Relaxed structures from a DFT study of these cases:
- a Ga dangling bond (backed by three N) with Ge in place of the Ga near the interface of SiO2 on the polar faces of Al0.25Ga0.75N
- a Ga dangling bond (backed by three N) near the interface of SiO2 on the polar faces of Al0.25Ga0.75N

They can include metastable forms and reference structures, such as a clean host or a free molecule. Learned potentials proposed many of the starting structures, and made any amorphous part.

A periodic cell (Al20Ga58GeH5N75O73Si33, charge +1, net moment 1 μB), relaxed in HSE06:
265
Lattice="11.4786 0 0 -0.4415 11.4701 0 0.8757 -0.6175 24.9292" pbc="T T T"
N 8.503 7.179 0.499
N 2.31 8.838 0.467
N 4.632 11.067 0.609
N 9.412 4.159 0.709
N 3.302 5.717 0.746
N 0.171 6.446 0.733
N 5.429 7.935 0.711
N 6.247 4.894 0.767
N 1.895 0.416 0.888
N 7.233 1.906 0.891
N 1.044 3.395 0.875
N 10.767 9.566 0.864
N 7.793 10.322 0.867
N 10.38 1.135 0.952
N 4.144 2.695 0.975
Ga 10.302 7.715 1.242
Ga 4.102 9.304 1.227
Ga 3.756 0.849 1.329
Ga 8.037 5.41 1.259
Ga 1.931 7.036 1.282
Ga 7.229 8.512 1.315
Al 1.065 10.066 1.292
Ga 6.802 0.085 1.362
Ga 9.022 2.395 1.422
Ga 2.798 3.974 1.444
Ga 11.164 4.7 1.356
Al 5.028 6.175 1.391
Al 9.497 10.857 1.449
Al 0.602 1.655 1.471
Ga 5.919 3.173 1.517
N 10.286 7.726 3.228
N 4.118 9.233 3.237
N 1.115 9.989 3.217
N 6.786 0.093 3.319
N 3.739 0.86 3.307
N 0.639 1.648 3.339
N 11.181 4.696 3.306
N 8.047 5.456 3.256
N 5.018 6.224 3.296
N 1.983 7.02 3.276
N 7.172 8.489 3.27
N 9.457 10.799 3.326
N 8.987 2.41 3.37
N 5.922 3.21 3.433
N 2.82 4.003 3.383
Ga 1.963 0.332 3.883
Ga 10.337 1.127 3.934
Ga 9.402 4.217 3.931
Al 6.333 4.982 3.926
Al 3.273 5.758 3.915
Ga 0.175 6.489 3.88
Ga 8.525 7.228 3.899
Al 5.436 7.996 3.869
Al 2.397 8.766 3.891
Ga 10.796 9.506 3.867
Ga 7.673 10.278 3.919
Ga 4.587 11.025 3.924
Ga 7.223 1.877 3.975
Ga 4.135 2.659 3.953
Ga 1.04 3.441 3.952
N 1.953 0.348 5.839
N 6.34 4.981 5.83
N 3.246 5.766 5.828
N 5.43 8.036 5.788
N 2.417 8.748 5.827
N 10.791 9.52 5.822
N 10.336 1.118 5.877
N 7.205 1.847 5.918
N 4.129 2.656 5.903
N 1.007 3.449 5.892
N 9.455 4.222 5.886
N 0.199 6.46 5.865
N 8.538 7.255 5.859
N 7.639 10.316 5.884
N 4.612 11.016 5.899
Ga 2.794 3.965 6.438
Al 1.938 6.994 6.421
Ga 9.447 10.786 6.448
Al 6.781 0.093 6.484
Ga 3.714 0.845 6.48
Ga 0.631 1.626 6.472
Ga 8.998 2.403 6.454
Ga 5.913 3.194 6.484
Al 11.197 4.706 6.451
Ga 8.096 5.474 6.515
Ga 5.029 6.259 6.491
Ga 10.317 7.754 6.46
Ga 7.191 8.516 6.494
Al 4.157 9.263 6.451
Ga 1.069 10.04 6.459
N 11.203 4.674 8.348
N 1.943 6.97 8.34
N 6.778 0.114 8.386
N 3.69 0.898 8.45
N 0.67 1.589 8.435
N 8.994 2.39 8.38
N 2.824 3.928 8.39
N 10.294 7.782 8.416
N 4.195 9.24 8.372
N 1.085 10.104 8.434
N 9.459 10.774 8.392
N 5.876 3.235 8.455
N 8.053 5.452 8.476
N 5.075 6.255 8.504
N 7.15 8.489 8.467
Al 4.129 2.686 8.911
Ga 0.126 6.473 8.937
Ga 2.4 8.775 8.916
Ga 10.324 1.106 8.97
Ga 7.226 1.914 9.011
Ga 1.05 3.401 8.998
Ga 9.429 4.169 9.007
Ga 3.291 5.697 8.979
Ga 7.679 10.289 8.997
Ga 4.58 11.049 9.02
Al 1.977 0.375 9.056
Al 6.339 4.961 9.127
Ga 8.53 7.252 9.102
Al 5.44 8.019 9.144
Ga 10.797 9.548 9.083
N 4.064 2.768 10.784
N 10.328 1.131 10.877
N 9.465 4.105 10.92
N 0.167 6.491 10.867
N 2.385 8.68 10.856
N 7.716 10.302 10.918
N 2.019 0.397 11.017
N 7.265 1.926 10.967
N 1.064 3.334 11.013
N 3.2 5.68 11.021
N 8.55 7.254 11.047
N 4.548 11.035 11.013
N 6.333 4.937 11.095
N 5.353 8.079 11.146
N 10.852 9.591 11.089
Al 1.881 6.96 11.165
Ga 6.816 0.117 11.509
Ga 3.825 0.995 11.532
Al 9.041 2.374 11.547
Ga 11.197 4.7 11.533
Al 0.568 1.518 11.571
Ga 5.859 3.097 11.578
Ge 2.779 3.903 11.601
Ga 8.189 5.418 11.649
Ga 1.203 10.049 11.6
Ga 9.451 10.841 11.551
Ga 10.343 7.756 11.745
Ga 7.237 8.556 11.684
Al 3.959 9.344 11.653
Ga 5.022 6.231 11.805
O 5.036 1.985 12.991
O 2.659 9.766 13.097
O 11.719 0.951 13.184
O 9.324 2.137 13.235
O 6.941 -0.03 13.28
O 11.406 5.119 13.273
H 10.558 7.839 13.265
O 8.719 5.244 13.356
O 7.501 8.944 13.452
O 4.955 6 13.61
O 9.078 11.048 13.717
Si 10.295 1.083 13.955
Si 7.483 10.436 14.037
Si 10.091 5.224 14.194
Si 5.157 2.271 14.616
O 3.256 7.689 14.552
O 6.346 3.392 14.749
Si 2.985 9.269 14.669
Si 4.091 6.341 14.932
O 4.382 10.019 14.894
O 3.662 2.745 15.024
O 2.922 5.221 15.14
O 10.145 3.986 15.217
O 10.083 6.537 15.17
O 5.513 1.007 15.531
O 10.613 1.446 15.49
O 6.891 10.514 15.55
O 1.124 3.222 15.69
Si 2.648 3.756 15.781
O 1.876 9.514 15.812
Si 5.335 10.915 15.846
O 7.726 5.576 15.852
Si 11.039 2.938 16.021
Si 7.095 4.065 16.041
O 4.97 6.547 16.311
Si 8.921 6.648 16.274
O 8.622 8.245 16.506
O 10.912 9.621 16.634
O 8.108 3.002 16.712
O 5.897 4.263 17.113
Si 0.955 9.365 17.162
O 3.001 3.815 17.328
Si 9.463 9.367 17.34
O 4.85 10.561 17.332
O 10.582 3.041 17.578
Si 5.552 5.75 17.645
O 8.608 10.721 17.61
O 9.428 6.144 17.723
O 1.069 7.91 17.907
Si 9.021 2.949 18.064
O 1.42 10.514 18.224
O 6.886 6.271 18.454
Si 3.113 4.589 18.724
O 4.368 5.617 18.723
O 8.822 1.566 18.845
O 9.863 8.889 18.836
Si 8.454 0.008 18.938
O 1.802 5.507 18.949
Si 8.389 5.76 18.907
Si 4.911 10.976 18.897
O 8.524 4.146 19.048
O 6.886 -0.137 19.146
O 4.486 0.862 19.113
Si 1.361 7.032 19.269
Si 1.674 -0.407 19.754
O 3.366 3.389 19.757
O 4.424 9.693 19.776
O 2.103 1.135 19.971
O 2.591 7.762 20.015
Si 3.58 1.823 20.07
Si 9.939 9.821 20.17
O 8.651 10.772 20.248
O 11.178 10.845 20.166
O 8.877 6.476 20.264
O 11.549 6.862 20.254
Si 3.251 9.063 20.709
O 2.119 10.211 20.796
Si 10.158 7.105 21.037
O 10.019 8.697 21.306
O 4.344 1.892 21.488
O 5.792 -0.246 22.105
O 3.634 8.634 22.233
O 10.073 6.451 22.548
Si 5.247 1.172 22.596
O 6.142 8.644 23.195
O 5.363 4.206 23.251
O 11.481 4.297 23.312
O 1.56 7.318 23.281
O 10.218 1.925 23.407
O 6.439 1.951 23.376
O 8.789 4.109 23.418
O 2.767 4.705 23.372
O 7.398 6.261 23.418
O 1.558 0.875 23.536
Ga 6.03 10.386 23.537
O 8.216 -0.561 23.602
O 4.68 6.62 23.575
O 8.738 8.331 23.59
Si 2.715 8.376 23.563
O 4.135 0.675 23.746
Ga 7.025 3.721 23.737
Ga 1.207 5.575 23.702
Si 8.957 6.744 23.684
O 2.046 9.868 23.694
O 10.348 10.347 23.654
Si 10.22 3.469 23.819
Ga 11.29 0.592 23.896
Si 4.216 5.083 23.872
Si 6.154 7.241 23.863
Si 8.875 9.855 24.025
Si 2.736 -0.05 24.057
H 8.074 1.26 24.797
H 1.949 2.759 24.781
H 11.587 9.048 24.774
H 5.113 2.112 24.89

A periodic cell (Al20Ga58GeH5N75O73Si33), relaxed in HSE06:
265
Lattice="11.4786 0 0 -0.4415 11.4701 0 0.8757 -0.6175 24.9292" pbc="T T T"
N 8.408 7.168 0.489
N 2.212 8.83 0.463
N 4.524 11.037 0.607
N 9.3 4.144 0.692
N 3.2 5.702 0.718
N 0.068 6.434 0.7
N 5.333 7.905 0.693
N 6.144 4.876 0.759
N 7.679 10.295 0.85
N 1.771 0.39 0.89
N 10.267 1.124 0.95
N 7.116 1.884 0.89
N 0.928 3.374 0.86
N 10.656 9.543 0.854
N 4.022 2.676 0.982
Ga 10.195 7.693 1.236
Ga 3.999 9.271 1.228
Ga 3.636 0.824 1.325
Ga 11.052 4.685 1.336
Ga 7.929 5.397 1.253
Ga 1.824 7.016 1.266
Ga 7.121 8.486 1.31
Al 0.949 10.042 1.295
Ga 6.69 0.061 1.362
Ga 8.902 2.38 1.413
Ga 2.678 3.961 1.431
Al 4.917 6.153 1.384
Al 9.383 10.836 1.433
Al 0.488 1.636 1.476
Ga 5.8 3.152 1.513
N 7.905 5.423 3.245
N 10.15 7.691 3.212
N 3.982 9.195 3.225
N 0.978 9.954 3.212
N 6.643 0.058 3.308
N 3.599 0.825 3.302
N 0.507 1.619 3.338
N 11.043 4.665 3.283
N 4.878 6.191 3.283
N 1.849 6.984 3.252
N 7.03 8.454 3.257
N 9.319 10.766 3.307
N 8.843 2.382 3.356
N 5.777 3.181 3.424
N 2.679 3.974 3.364
Ga 1.822 0.295 3.892
Ga 10.197 1.097 3.915
Ga 9.265 4.187 3.921
Al 6.185 4.949 3.927
Al 3.131 5.72 3.915
Ga 0.04 6.453 3.872
Ga 8.385 7.194 3.887
Al 5.292 7.957 3.872
Al 2.256 8.725 3.884
Ga 10.656 9.471 3.858
Ga 7.53 10.243 3.903
Ga 4.44 10.985 3.925
Ga 7.074 1.845 3.963
Ga 3.985 2.63 3.952
Ga 0.904 3.417 3.952
N 1.785 0.296 5.846
N 10.17 1.078 5.847
N 6.162 4.937 5.826
N 3.078 5.714 5.814
N 0.039 6.412 5.841
N 8.368 7.209 5.837
N 5.256 7.986 5.786
N 2.253 8.691 5.804
N 10.626 9.47 5.807
N 7.029 1.8 5.896
N 3.951 2.615 5.894
N 0.849 3.417 5.882
N 9.29 4.183 5.871
N 7.467 10.269 5.854
N 4.436 10.96 5.893
Ga 8.824 2.355 6.423
Al 1.777 6.939 6.429
Ga 10.153 7.693 6.438
Ga 9.274 10.745 6.413
Al 6.606 0.042 6.464
Ga 3.55 0.806 6.483
Ga 0.46 1.598 6.459
Ga 5.732 3.144 6.485
Ga 2.628 3.931 6.487
Al 11.034 4.664 6.456
Ga 7.917 5.429 6.495
Ga 4.836 6.208 6.518
Ga 7.017 8.47 6.478
Al 3.973 9.202 6.466
Ga 0.912 9.969 6.456
N 8.797 2.33 8.337
N 11.009 4.626 8.341
N 1.758 6.899 8.316
N 9.25 10.732 8.34
N 6.579 0.05 8.352
N 0.47 1.555 8.406
N 5.678 3.169 8.444
N 2.639 3.884 8.429
N 10.1 7.704 8.377
N 6.958 8.435 8.442
N 3.978 9.159 8.386
N 0.897 10.004 8.428
N 3.502 0.839 8.45
N 7.844 5.399 8.456
N 4.853 6.194 8.511
Ga 10.129 1.056 8.935
Ga 9.231 4.105 8.943
Al 1.757 0.307 8.956
Ga 7.033 1.845 8.995
Al 3.932 2.641 8.979
Ga 11.454 6.429 8.968
Ga 2.197 8.636 9.019
Ga 10.56 9.478 8.999
Ga 7.477 10.24 8.976
Ga 4.396 10.961 9.004
Ga 0.866 3.372 9.064
Al 6.109 4.9 9.089
Ga 3.052 5.656 9.145
Ga 8.341 7.204 9.054
Al 5.249 7.949 9.148
N 10.115 1.074 10.837
N 3.892 2.641 10.849
N 1.748 0.303 10.885
N 7.087 1.831 10.925
N 9.168 4.024 10.868
N 11.425 6.427 10.851
N 7.501 10.246 10.887
N 0.797 3.319 11.035
N 8.333 7.177 11.028
N 2.124 8.561 10.986
N 10.555 9.511 10.968
N 4.348 10.932 10.997
N 6.113 4.874 11.057
N 2.987 5.644 11.115
N 5.19 8.012 11.114
Ga 3.538 0.848 11.271
Ga 0.878 9.954 11.308
Ga 7.941 5.36 11.383
Ga 6.596 0.057 11.528
Al 0.367 1.509 11.475
Al 8.83 2.291 11.523
Ga 10.898 4.656 11.482
Ga 9.239 10.794 11.503
Ga 5.68 3.017 11.57
Al 1.569 6.786 11.722
Ga 10.132 7.652 11.724
Ga 7.037 8.51 11.671
Al 3.781 9.219 11.706
Ga 4.78 6.176 11.796
Ge 2.578 3.826 11.99
O 10.13 5.309 13.033
O 11.639 0.933 13.087
O 5.34 2.143 13.141
O 9.24 2.183 13.207
H 10.298 8.027 13.202
O 6.871 -0.165 13.277
O 3.008 9.451 13.269
O 1.065 6.288 13.362
O 7.559 8.894 13.39
O 5.014 6.144 13.612
O 9.036 11.101 13.708
Si 10.266 1.16 13.9
Si 7.497 10.374 14.01
Si 11.231 5.724 14.154
Si 5.661 2.402 14.691
O 6.825 3.566 14.709
Si 3.24 9.299 14.867
O 11.381 4.367 15.031
Si 4.357 6.35 15.071
O 10.611 6.803 15.2
O 3.667 7.792 15.173
O 4.384 10.384 15.15
O 10.764 1.712 15.336
O 3.201 5.214 15.301
O 4.28 2.858 15.357
O 6.142 1.17 15.618
O 7.018 10.394 15.553
O 1.72 2.834 15.721
O 8.235 5.669 15.681
O 1.969 9.562 15.842
Si 11.597 3.018 15.881
Si 3.068 3.716 15.915
Si 7.598 4.18 15.984
Si 5.584 11.067 15.958
Si 9.358 6.755 16.206
O 5.429 6.378 16.321
O 8.716 3.164 16.534
O 8.898 8.305 16.47
O 11.07 9.806 16.753
O 6.494 4.234 17.179
Si 1.121 9.475 17.212
O 11.091 3.169 17.431
Si 9.612 9.452 17.376
O 3.192 3.882 17.493
O 5.214 10.779 17.493
O 8.669 10.746 17.647
Si 5.975 5.68 17.687
O 9.823 6.238 17.669
Si 9.541 3.032 17.93
O 1.194 8.034 18.003
O 1.659 10.616 18.252
O 7.29 6.29 18.451
O 9.277 1.64 18.692
Si 3.407 4.716 18.827
O 4.782 5.578 18.762
Si 8.805 5.797 18.85
O 9.969 8.948 18.877
Si 5.628 -0.27 19.045
Si 8.696 0.162 18.963
O 9.023 4.191 18.952
O 2.166 5.722 19.051
O 4.676 1.033 19.244
O 7.138 0.215 19.325
Si 1.6 7.202 19.355
Si 1.871 -0.27 19.752
O 2.201 1.307 19.893
O 3.565 3.552 19.921
O 4.702 9.88 19.894
O 2.806 8.024 20.038
Si 3.678 1.962 20.137
O 9.206 6.484 20.243
Si 10.124 9.883 20.198
O 11.406 10.849 20.184
O 8.896 10.914 20.271
O 11.823 6.965 20.387
Si 3.469 9.291 20.786
O 2.385 10.486 20.842
Si 10.383 7.171 21.105
O 10.188 8.761 21.344
O 4.268 1.935 21.631
O 5.744 -0.225 22.143
O 3.674 8.779 22.331
O 10.145 6.505 22.608
Si 5.176 1.162 22.681
O 5.306 4.22 23.223
O 1.576 7.288 23.214
O 6.14 8.625 23.184
O 11.417 4.263 23.31
O 2.696 4.688 23.341
O 10.124 1.917 23.387
O 8.713 4.11 23.383
O 7.366 6.263 23.392
O 1.471 0.872 23.531
O 6.354 1.944 23.473
O 4.618 6.615 23.544
O 8.707 8.336 23.537
O 8.127 -0.565 23.596
Si 2.662 8.395 23.564
Ga 5.944 10.352 23.562
Ga 6.953 3.726 23.747
Ga 1.137 5.565 23.675
Si 8.926 6.755 23.664
O 1.895 9.844 23.691
O 10.26 10.355 23.67
O 4.055 0.604 23.791
Si 10.134 3.458 23.804
Si 4.141 5.077 23.843
Si 6.1 7.218 23.844
Ga 11.2 0.598 23.899
Si 8.785 9.85 24.014
Si 2.624 -0.08 24.061
H 7.942 1.239 24.796
H 1.831 2.727 24.766
H 11.484 9.031 24.765
H 5.007 2.102 24.902

A periodic cell (Al20Ga58GeH5N75O73Si33), relaxed in HSE06:
265
Lattice="11.4786 0 0 -0.4415 11.4701 0 0.8757 -0.6175 24.9292" pbc="T T T"
N 8.498 7.179 0.495
N 2.305 8.838 0.458
N 4.627 11.064 0.601
N 9.406 4.157 0.697
N 3.298 5.716 0.733
N 0.165 6.445 0.72
N 5.425 7.933 0.701
N 6.242 4.892 0.756
N 1.887 0.414 0.878
N 10.375 1.134 0.943
N 7.228 1.904 0.882
N 1.038 3.393 0.863
N 10.761 9.565 0.856
N 7.787 10.322 0.859
N 4.138 2.693 0.963
Ga 10.298 7.713 1.242
Ga 4.097 9.301 1.226
Ga 3.749 0.847 1.326
Ga 8.032 5.408 1.258
Ga 1.925 7.034 1.278
Ga 7.223 8.511 1.315
Al 1.058 10.065 1.29
Ga 6.796 0.085 1.362
Ga 9.016 2.394 1.418
Ga 2.792 3.972 1.436
Ga 11.158 4.698 1.35
Al 5.023 6.173 1.385
Al 9.491 10.856 1.446
Al 0.597 1.654 1.467
Ga 5.912 3.171 1.511
N 8.04 5.452 3.248
N 10.279 7.723 3.22
N 4.111 9.23 3.228
N 1.108 9.985 3.208
N 6.779 0.091 3.311
N 3.732 0.857 3.296
N 0.632 1.645 3.329
N 11.174 4.693 3.294
N 5.011 6.221 3.285
N 1.977 7.016 3.263
N 7.164 8.486 3.263
N 9.45 10.797 3.318
N 8.979 2.408 3.36
N 5.915 3.208 3.421
N 2.813 4 3.368
Ga 1.955 0.33 3.883
Ga 10.33 1.126 3.934
Ga 9.397 4.214 3.931
Al 6.325 4.979 3.926
Al 3.267 5.753 3.913
Ga 0.169 6.484 3.881
Ga 8.518 7.224 3.898
Al 5.428 7.991 3.87
Al 2.389 8.761 3.888
Ga 10.788 9.503 3.866
Ga 7.665 10.276 3.92
Ga 4.579 11.022 3.925
Ga 7.215 1.876 3.975
Ga 4.127 2.658 3.951
Ga 1.034 3.439 3.95
N 1.944 0.344 5.828
N 6.331 4.977 5.821
N 3.238 5.76 5.814
N 5.421 8.029 5.781
N 2.409 8.742 5.815
N 10.781 9.515 5.814
N 10.326 1.116 5.869
N 7.196 1.843 5.909
N 4.119 2.652 5.888
N 1 3.447 5.879
N 9.448 4.218 5.877
N 0.191 6.454 5.854
N 8.529 7.25 5.851
N 7.629 10.312 5.877
N 4.603 11.012 5.889
Al 1.934 6.984 6.425
Ga 9.438 10.784 6.449
Al 6.771 0.089 6.484
Ga 3.704 0.845 6.482
Ga 0.624 1.628 6.476
Ga 8.988 2.401 6.457
Ga 5.9 3.19 6.49
Ga 2.786 3.963 6.452
Al 11.191 4.698 6.457
Ga 8.085 5.467 6.518
Ga 5.015 6.25 6.503
Ga 10.309 7.746 6.46
Ga 7.18 8.51 6.496
Al 4.148 9.257 6.45
Ga 1.062 10.035 6.455
N 11.196 4.667 8.342
N 1.937 6.96 8.328
N 6.766 0.109 8.379
N 3.678 0.89 8.438
N 0.659 1.585 8.421
N 8.984 2.387 8.375
N 5.868 3.23 8.445
N 2.817 3.922 8.38
N 10.283 7.773 8.406
N 4.184 9.234 8.363
N 1.073 10.095 8.42
N 9.446 10.771 8.385
N 8.044 5.445 8.469
N 5.065 6.247 8.496
N 7.139 8.484 8.46
Al 4.114 2.686 8.944
Ga 0.123 6.465 8.935
Ga 2.389 8.761 8.91
Al 1.961 0.37 9.044
Ga 10.318 1.107 8.969
Ga 7.213 1.912 9.016
Ga 1.057 3.397 9.048
Ga 9.426 4.167 9.014
Ga 3.282 5.673 9.037
Ga 7.664 10.285 8.998
Ga 4.567 11.044 9.019
Al 6.327 4.955 9.131
Ga 8.519 7.242 9.101
Al 5.427 8.008 9.146
Ga 10.784 9.539 9.072
N 4.065 2.747 10.783
N 2.366 8.684 10.846
N 10.309 1.122 10.871
N 9.447 4.106 10.924
N 0.161 6.489 10.86
N 7.7 10.295 10.915
N 1.995 0.384 10.994
N 7.258 1.919 10.964
N 1.037 3.321 10.999
N 3.2 5.695 11.019
N 8.54 7.245 11.041
N 4.534 11.025 11.008
N 6.322 4.933 11.091
N 5.347 8.079 11.136
N 10.833 9.581 11.072
Al 1.885 6.947 11.159
Ga 6.797 0.117 11.511
Ga 3.802 1.001 11.479
Al 9.028 2.372 11.543
Ga 11.21 4.676 11.517
Ga 9.439 10.835 11.531
Al 0.558 1.539 11.553
Ga 5.821 3.085 11.563
Al 3.946 9.334 11.646
Ga 1.182 10.046 11.563
Ga 8.168 5.408 11.653
Ga 10.337 7.74 11.732
Ga 7.222 8.544 11.678
Ga 4.976 6.215 11.788
Ge 2.765 3.872 11.916
O 5.084 1.989 13.017
O 2.684 9.729 13.102
O 11.714 0.946 13.165
O 9.317 2.134 13.233
O 6.937 -0.063 13.28
O 11.383 5.141 13.256
H 10.543 7.851 13.252
O 8.696 5.253 13.37
O 7.522 8.925 13.445
O 4.989 6.066 13.616
O 9.081 11.044 13.718
Si 10.298 1.082 13.941
Si 7.496 10.417 14.027
Si 10.08 5.235 14.183
Si 5.196 2.274 14.627
O 3.271 7.696 14.641
Si 3 9.275 14.68
O 6.367 3.414 14.777
Si 4.134 6.353 14.949
O 4.381 10.049 14.919
O 3.71 2.715 15.097
O 10.157 3.999 15.215
O 2.986 5.218 15.178
O 10.085 6.545 15.171
O 10.628 1.455 15.475
O 6.916 10.488 15.548
O 5.591 1.019 15.552
O 1.149 3.231 15.671
Si 2.68 3.749 15.784
O 1.873 9.542 15.81
Si 5.37 10.923 15.849
O 7.743 5.578 15.891
Si 11.064 2.946 15.999
Si 7.116 4.065 16.068
O 5.027 6.549 16.327
Si 8.938 6.655 16.285
O 8.631 8.251 16.523
O 10.913 9.64 16.647
O 8.136 3.002 16.729
O 5.929 4.255 17.157
Si 0.962 9.383 17.157
O 2.981 3.811 17.349
O 4.902 10.572 17.346
Si 9.466 9.378 17.35
O 10.619 3.044 17.565
O 8.605 10.727 17.629
Si 5.581 5.75 17.662
O 9.455 6.164 17.738
O 1.075 7.928 17.91
Si 9.065 2.955 18.066
O 1.428 10.528 18.226
O 6.91 6.269 18.487
Si 3.123 4.602 18.727
O 4.381 5.626 18.726
O 9.871 8.901 18.848
O 8.872 1.577 18.861
Si 8.42 5.765 18.917
Si 4.936 11 18.903
Si 8.471 0.027 18.957
O 1.819 5.529 18.963
O 4.491 0.875 19.11
O 8.575 4.153 19.056
O 6.902 -0.088 19.18
Si 1.377 7.053 19.269
Si 1.686 -0.39 19.753
O 3.381 3.41 19.772
O 4.448 9.715 19.784
O 2.106 1.156 19.963
O 2.606 7.792 20.01
Si 3.586 1.839 20.066
Si 9.953 9.831 20.18
O 11.193 10.854 20.176
O 8.902 6.481 20.277
O 11.571 6.881 20.265
O 8.666 10.782 20.265
Si 3.268 9.087 20.71
O 2.142 10.241 20.796
Si 10.179 7.116 21.048
O 10.037 8.708 21.316
O 4.345 1.892 21.487
O 5.791 -0.249 22.105
O 3.639 8.647 22.234
Si 5.245 1.168 22.594
O 10.089 6.46 22.558
O 5.362 4.208 23.238
O 6.147 8.642 23.184
O 11.48 4.293 23.301
O 1.564 7.316 23.266
O 10.217 1.925 23.393
O 6.436 1.951 23.371
O 8.786 4.105 23.401
O 2.766 4.708 23.358
O 7.401 6.262 23.41
O 1.553 0.874 23.523
Ga 6.026 10.382 23.539
O 8.212 -0.562 23.593
O 4.682 6.619 23.563
O 8.736 8.333 23.582
Si 2.713 8.379 23.558
O 10.342 10.349 23.644
O 4.129 0.672 23.738
Ga 7.023 3.722 23.733
Ga 1.204 5.574 23.695
Si 8.958 6.748 23.684
O 2.034 9.867 23.683
Si 10.216 3.467 23.81
Ga 11.286 0.593 23.892
Si 4.214 5.083 23.861
Si 6.155 7.24 23.856
Si 2.729 -0.052 24.05
Si 8.871 9.856 24.02
H 8.068 1.256 24.788
H 1.941 2.755 24.769
H 11.581 9.047 24.766
H 5.107 2.109 24.88
